α-tungsten diphosphide, sulfur dopant on a phosphorus site (8-fold site), 1 in 24 by r2SCAN => lattice parameter a 8.474 angstrom, unit-cell parameter b 3.198 angstrom, lattice parameter c 7.478 angstrom, mean distance between the dopant and its 8 nearest neighbours 2.665 angstrom, lattice volume change on a per-atom basis 0.233 %
W3VSe8 in P-6m2, antimony dopant on a selenium site (site 3 of 4), 1 in 24 by rev-vdW-DF2 => lattice parameter a 3.321 angstrom, lattice parameter c 25.88 angstrom, mean distance between the dopant and its 3 nearest neighbours 2.759 angstrom, lattice volume change on a per-atom basis 0.021 %
Zr2Zn3 in P4/mbm by r2SCAN => lattice parameter a 6.516 angstrom, lattice parameter c 4.186 angstrom
La4PdAg3 in P4/mmm by r2SCAN => lattice parameter a 3.766 angstrom, lattice parameter c 15.19 angstrom
Ti4In, (010) film, about 8 Å thick ({001} on the underlying tetragonal axes) by PBEsol => lattice parameter a 3.050 angstrom, unit-cell parameter b 14.82 angstrom, average nearest-neighbor distance ⟨dNN⟩ 2.769 angstrom, thickness d from the bottommost to the topmost atom 6.203 angstrom
CsCl-type ruthenium monosilicide in Pm-3m, lead dopant on a ruthenium site, 6.25% Pb by r2SCAN => lattice parameter a 2.954 angstrom, mean distance between the dopant and its 8 nearest neighbours 2.725 angstrom, lattice volume change on a per-atom basis 4.409 %
BeZn3Se4 in P-43m by r2SCAN => lattice parameter a 5.540 angstrom
Sr3VSi2O8 in P-3m1 by r2SCAN => lattice parameter a 5.465 angstrom, lattice parameter c 6.978 angstrom
SrFe2P4 in I4/mmm, sulfur dopant on a phosphorus site, 1 in 16 by r2SCAN => lattice parameter a 6.618 angstrom, lattice parameter c 5.314 angstrom, mean distance between the dopant and its 4 nearest neighbours 2.271 angstrom, lattice volume change on a per-atom basis 0.348 %
Zn3Ga5 in R-3m by r2SCAN => lattice parameter a 6.242 angstrom, lattice parameter c 11.89 angstrom, density ρ 6.762 g/cm³, average nearest-neighbor distance ⟨dNN⟩ 2.679 angstrom, average distance from Ga to its 6 nearest neighbors 2.679 angstrom
Mg2La3In in C2/m, germanium dopant on an indium site, 1 in 4 by r2SCAN => lattice parameter a 5.536 angstrom, unit-cell parameter b 16.74 angstrom, lattice parameter c 3.994 angstrom, mean distance between the dopant and its 8 nearest neighbours 3.248 angstrom, lattice volume change on a per-atom basis -1.661 %
ZnAlAsSe in R3m, antimony dopant on a selenium site, 1 in 7 by r2SCAN => lattice parameter a 4.033 angstrom, lattice parameter c 19.71 angstrom, mean distance between the dopant and its 4 nearest neighbours 2.579 angstrom, lattice volume change on a per-atom basis 1.650 %
HfNi2Si2 in I4/mmm, potassium dopant on a hafnium site, 1 in 5 by r2SCAN => lattice parameter a 3.801 angstrom, lattice parameter c 9.543 angstrom, mean distance between the dopant and its 16 nearest neighbours 3.018 angstrom, lattice volume change on a per-atom basis 3.342 %
LuB2C in Pbam, nitrogen dopant on a carbon site, 1 in 8 by r2SCAN => lattice parameter a 6.662 angstrom, unit-cell parameter b 6.723 angstrom, lattice parameter c 3.592 angstrom, mean distance between the dopant and its 3 nearest neighbours 1.586 angstrom, lattice volume change on a per-atom basis -0.254 %
MnZnGa2 in P4/mmm, Re substituting for Mn, 1 in 8 by PBEsol => lattice parameter a 3.862 angstrom, lattice parameter c 3.734 angstrom, mean distance between the dopant and its 12 nearest neighbours 2.722 angstrom, lattice volume change on a per-atom basis 0.345 %
Au2AgAlTe4 in I-42m by r2SCAN => lattice parameter a 6.225 angstrom, lattice parameter c 12.52 angstrom